We ran PET-MAD-S 1.6 (machine-learned potential) on the (010) surface of CaAg2ZnF8 [C2/m] (10.3 Å film) and found that its surface energy is 0.41 J/m2.
We ran MS-PBEl on the (110) surface plane of W-Rh compound WRh [P4/mmm] (film thickness 7.7 Å) (remark: doubtful: it includes the strain energy of another functional's geometry) and found that its surface energy is 3.39 J/m2.
We ran HSE06 on the (100) surface plane of Zr-Ni-In compound ZrNi2In5 [I4/mmm] (film thickness 6.5 Å) (remark: doubtful: it includes the strain energy of another functional's geometry) and found that its surface energy is 1.13 J/m2.
We ran PBEsol on the (101) surface plane of rubidium calcium chloride RbCaCl3 [P4/mbm] (film thickness 8.7 Å) and found that its surface energy is 0.32 J/m2.
When the (11-20) surface plane of Ba-Sr-Pt-Ga compound BaSrPt2Ga2 [P-3m1] (film thickness 8.7 Å) is calculated with PBEsol, the surface energy is 0.89 J/m2.
When the (100) surface of SrPtGa3 [Cmcm] (12.6 Å film) is calculated with HSEsol (remark: doubtful: it includes the strain energy of another functional's geometry), the surface energy is 1.29 J/m2.
We ran MACE-MPA-0 (machine-learned potential) on the (110) surface plane of copper oxide Cu2O [Cmcm] (film thickness 13.1 Å) and found that its surface energy is 0.28 J/m2.
We ran vdW-DF-C09 on the (100) surface plane of mercury thallium sulfide HgTl4S2 [P-1] (film thickness 7.8 Å) (remark: doubtful: it includes the strain energy of another functional's geometry) and found that its surface energy is 0.36 J/m2.